Simulation summary

Sn3PtS8 (R-3m) was studied in HSE06+D3, where its calculated direct gap Eg,dir equals 2.225 eV.

a (100)-oriented tetragonal KLiCrO4 surface (I-4) (5.5 Å thick layer) was studied in HSE06, where its calculated direct gap Eg,dir equals 4.779 eV.

a (010)-oriented orthorhombic CdHg2S3 surface (Imm2) (12.4 Å thick layer) was studied in HSE06, where its calculated direct gap Eg,dir equals 1.575 eV.

Within HSE12, a (11-20)-oriented rhombohedral LiYPo2 surface (R-3m) (13.1 Å thick layer) is found to have a calculated direct gap Eg,dir of 1.900 eV.